Task: estimate the r²SCAN result for a (210)-oriented surface of Heusler LiNi₂Ge [Fm3̄m, cubic] (without spin polarization).
Answer: surface energy γ 1.50 J m-2

Task: estimate the r²SCAN result for a (101̄3)-oriented surface of trigonal Ca₉Pb₃O₂ [P3̄m1, trigonal].
Answer: surface energy γ 0.87 J m-2

Q: What does r²SCAN give for a (0001)-oriented surface of hexagonal Co₃N?
A: The surface energy γ is 1.82 J m-2.

Task: estimate the r²SCAN+rVV10 result for a (511)-oriented surface of cubic GaTa₄Te₄Se₄ [F4̄3m, cubic].
Answer: surface energy γ 0.57 J m-2

Task: estimate the r²SCAN result for a (112)-oriented surface of tetragonal Mg₅Ag₃ [I4/mcm, tetragonal].
Answer: surface energy γ 0.93 J m-2

Task: estimate the r²SCAN+rVV10 result for the (100) surface of InSb-IV [Cmcm].
Answer: surface energy γ 0.50 J m-2

Q: What does r²SCAN give for a (332)-oriented surface of cubic Sm₃Au₃Bi₄ [I4̄3d, cubic]?
A: The surface energy γ is 0.84 J m-2.

Q: What does r²SCAN give for a (101̄4)-oriented surface of LiNbO3-type MgSnO₃ (remark: may be polar)?
A: The surface energy γ is 1.98 J m-2.

Task: estimate the r²SCAN result for the (210) surface of CsH2PO2 [Pnma].
Answer: surface energy γ 0.11 J m-2

Task: estimate the r²SCAN result for a (101̄1)-oriented surface of rhombohedral Ti₃Ru₄Si [R3̄m, rhombohedral].
Answer: surface energy γ 3.01 J m-2

Q: What does r²SCAN give for a (101̄1)-oriented surface of D024 TiPd₃ [P6₃/mmc, hexagonal]?
A: The surface energy γ is 1.98 J m-2.

Task: estimate the r²SCAN result for the (10-10) surface of KNi2Ga9 [P-62m] (no spin).
Answer: surface energy γ 0.75 J m-2

Q: What does r²SCAN give for a (112)-oriented surface of orthorhombic Fe₃B₄ [Immm, orthorhombic]?
A: The surface energy γ is 1.90 J m-2.

Task: estimate the r²SCAN result for a (411)-oriented surface of tetragonal Rh₄Pd₅ [I4/mmm, tetragonal].
Answer: surface energy γ 1.97 J m-2

Task: estimate the r²SCAN+rVV10 result for a (100)-oriented surface of monoclinic CaBi₄O₉ [P2/c, monoclinic].
Answer: surface energy γ 0.77 J m-2

Q: What does r²SCAN give for a (100)-oriented surface of monoclinic Na₂Pd₂Sb [C2/c, monoclinic]?
A: The surface energy γ is 0.70 J m-2.

Q: What does r²SCAN+rVV10 give for a (101̄2)-oriented surface of trigonal ZrGe₂O₆ [P3̄1m, trigonal]?
A: The surface energy γ is 1.63 J m-2.

Q: What does r²SCAN+D4 give for the (01-11) surface of CdAs2 [P-3m1]?
A: The surface energy γ is 0.39 J m-2.

Q: What does r²SCAN give for the (011) surface of Ca2GeO4 [Pnma]?
A: The surface energy γ is 1.17 J m-2.

Q: What does r²SCAN give for the (20-1) surface of Hf3CoGe3 [C2/m] (no spin)?
A: The surface energy γ is 1.66 J m-2.

Q: What does r²SCAN give for a (112)-oriented surface of tetragonal ZnGa₂GeN₄ [I4̄2m, tetragonal] (remark: may be polar)?
A: The surface energy γ is 2.51 J m-2.

Q: What does r²SCAN give for a (111)-oriented surface of cubic Zr₃Ni₃Sb₄ [I4̄3d, cubic] (without spin polarization) (remark: may be polar)?
A: The surface energy γ is 1.46 J m-2.

Q: What does r²SCAN give for the (110) surface of CsCl-type LiHg [Pm-3m]?
A: The surface energy γ is 0.57 J m-2.

Task: estimate the r²SCAN result for the (211) surface of Sc12Ni6In [Im-3].
Answer: surface energy γ 1.46 J m-2